Computed values

hexagonal Fe₆PtPd in P6̄m2
functional: EAM (force field)
bulk modulus K: 145 GPa